formula; space group; method; average volume per atom [Å^3/atom]
NaTaS2; P63/mmc; r²SCAN; 17.7